PtNiGe2Si2 (space group R-3m), uniaxial strain ∥ [0001]: +2.4% | HSE06 (remark: without LO-TO splitting) | top optical phonon 297 cm⁻¹
Sr2BiNbO6 (space group R-3), on the lattice of Ba2BiNbO6 | r2SCAN (remark: without LO-TO splitting) | top optical phonon 696 cm⁻¹
MgSe (space group R3m), +3% uniaxial strain along [1-100], other dimensions held | r2SCAN (remark: without LO-TO splitting) | top optical phonon 304 cm⁻¹
LuYO4 (space group Cm) | PET-OMat-S+D3(BJ) (machine-learned potential) (remark: without LO-TO splitting) | top optical phonon 878 cm⁻¹
RhPSe (space group P2_13), at a pressure of 10 GPa | PET-OMat-S (machine-learned potential) (remark: without LO-TO splitting) | top optical phonon 419 cm⁻¹
ordered Mg0.2Zn0.8Se0.6Te0.4 (space group Cm) | r2SCAN (remark: without LO-TO splitting) | top optical phonon 293 cm⁻¹
Nb2Pt (space group I4/mcm), -1.6% equibiaxial strain in (001) | HSE06 (remark: without LO-TO splitting) | top optical phonon 272 cm⁻¹
TiNbF6 (space group Fm-3m) | SevenNet-l3i5 (machine-learned potential) (remark: without LO-TO splitting) | top optical phonon 459 cm⁻¹
TlGaSSe (space group P6_3mc) | LDA (remark: without LO-TO splitting) | top optical phonon 302 cm⁻¹
LaBiO2I2 (space group P4mm) | SevenNet-l3i5+D3(BJ) (machine-learned potential) (remark: without LO-TO splitting) | top optical phonon 437 cm⁻¹
Cu3Au-type HfPt3 | HSE06 (remark: without LO-TO splitting) | top optical phonon 167 cm⁻¹
Ca3GaN (space group Pm-3m) | LDA (remark: without LO-TO splitting) | top optical phonon 320 cm⁻¹
zinc hexafluorostannate (space group R-3), ε_biax = +3% in the (0001) plane, all other strains zero | r2SCAN (remark: without LO-TO splitting) | top optical phonon 619 cm⁻¹
Ga2SiTe (space group I-42d), uniaxial strain ∥ [001]: +2% | r2SCAN (remark: without LO-TO splitting) | top optical phonon 405 cm⁻¹
V5Mo2 (space group I4/mmm), at a pressure of 2.5 GPa | r2SCAN (remark: without LO-TO splitting) | top optical phonon 297 cm⁻¹
B2PAs (space group P-4m2), +4.5% shear strain between [100] and [001] | PBEsol (remark: without LO-TO splitting) | top optical phonon 780 cm⁻¹